According to r2SCAN+rVV10//rev-vdW-DF2, CH$_3$ adsorbed on Ru(0001) (lateral cell area: 1.02 nm²) has a mean adsorption energy per adsorbate at 8.8 per nm² (negative values mean binding) of -2.06 eV, a mean adsorption energy per adsorbate at 9.8 per nm² (negative values mean binding) of -1.91 eV and a mean adsorption energy per adsorbate at 11.8 per nm² (negative values mean binding) of -1.57 eV.